Simulation summary

formula & system & theory & remark & decadic logarithm of the reactive sticking coefficient at 300 °C in the absence of blocking by the layer \\
\hline
decomposition of HCOOH* into HCOO* and H* over Rh(111) with MeCp preadsorbed at 1.9 × 10¹⁴ cm⁻² & periodic surface cell of 1.57 square nanometres & harmonic transition-state theory on RPBE//rev-vdW-DF2 & any barrier to entering the layer is left out & -6.3 \\
elementary step Si$_{3}$H$_{8}$* → SiH$_{3}$SiHSiH$_{3}$* + H* on NiSi(111) (Ni/Si termination, PF$_{3}$ precoverage 2.6 nm⁻²) & periodic surface cell of 1.16 square nanometres & harmonic transition-state theory on rev-vdW-DF2 & this method missed its lab check on clean surfaces' barriers; any barrier to entering the layer is left out & -2.5 \\